Computed values

We ran r2SCAN+rVV10 on SrSbS₃ (space group C2/m) and found that its energy separation ΔE to the next valence band is 0.82 eV.
When SrZnAs₂O₇ (space group P2₁/c) is calculated with r2SCAN meta-GGA, the energy separation ΔE to the next valence band is 0.00 eV.
We ran r2SCAN meta-GGA on Cs2NaCoH6 (space group P-3m1) and found that its energy separation ΔE to the next valence band is 0.00 eV.
We ran r2SCAN meta-GGA on BaTi5O11 (space group P21/c) and found that its energy separation ΔE to the next valence band is 0.00 eV.
When Cu(CO)(HSO₄) (space group P2₁/c) is calculated with r2SCAN+rVV10, the energy separation ΔE to the next valence band is 0.00 eV.
We ran r2SCAN+rVV10 on the potassium indium bromide KIn₅Br₆ (space group C2/m) and found that its energy separation ΔE to the next valence band is 0.44 eV.
We ran r2SCAN meta-GGA on HoPaN₂Se (space group I4mm) and found that its energy separation ΔE to the next valence band is 0.00 eV.
When BaSnTeO6 (space group P312) is calculated with r2SCAN meta-GGA, the energy separation ΔE to the next valence band is 0.00 eV.
We ran r2SCAN+rVV10 on the rubidium tin chloride Rb₂Sn₃Cl₈ (space group C2/m) and found that its energy separation ΔE to the next valence band is 0.12 eV.
We ran r2SCAN meta-GGA on the francium lutetium oxide FrLuO₂ (space group P6₃/mmc) and found that its energy separation ΔE to the next valence band is 0.18 eV.
When AsPO₅ (space group C2/c) is calculated with r2SCAN meta-GGA, the energy separation ΔE to the next valence band is 0.12 eV.
When C₁₈H₁₂ (space group P2₁/c) is calculated with r2SCAN+rVV10, the energy separation ΔE to the next valence band is 0.02 eV.
We ran r2SCAN meta-GGA on the indium titanium tantalum oxide InTiTaO₆ (space group P3̄1c) and found that its energy separation ΔE to the next valence band is 0.00 eV.
When TlCuHfSe3 (space group Cmcm) is calculated with r2SCAN meta-GGA, the energy separation ΔE to the next valence band is 0.26 eV.
When Li₃ClF₂ (space group Immm) is calculated with r2SCAN meta-GGA, the energy separation ΔE to the next valence band is 0.61 eV.
We ran r2SCAN meta-GGA on TlBF₄ (thallium tetrafluoroborate) (space group Pnma) and found that its energy separation ΔE to the next valence band is 0.00 eV.
We ran r2SCAN+rVV10 on K₂Bi₂SeS₃ (space group P1) and found that its energy separation ΔE to the next valence band is 0.20 eV.
When the strontium palladium zirconium oxide Sr₂PdZrO₆ (space group P2₁/c) is calculated with r2SCAN meta-GGA, the energy separation ΔE to the next valence band is 0.00 eV.
When LiMgBeH5 (space group C2/c) is calculated with r2SCAN meta-GGA, the energy separation ΔE to the next valence band is 0.58 eV.
When the barium copper thorium telluride Ba₂Cu₂ThTe₅ (space group C2/m) is calculated with r2SCAN+rVV10, the energy separation ΔE to the next valence band is 0.00 eV.
We ran r2SCAN meta-GGA on Dy₅(BO₃)₂F₉ (space group C2/c) and found that its energy separation ΔE to the next valence band is 0.00 eV.
We ran r2SCAN+rVV10 on Cs₂SnP₂Se₆ (space group P2₁/c) and found that its energy separation ΔE to the next valence band is 0.00 eV.
We ran r2SCAN meta-GGA on Na2LaBiO4 (space group P2/m) and found that its energy separation ΔE to the next valence band is 1.18 eV.
We ran r2SCAN+rVV10 on C7H4N4O3Zn (space group P21/c) and found that its energy separation ΔE to the next valence band is 0.00 eV.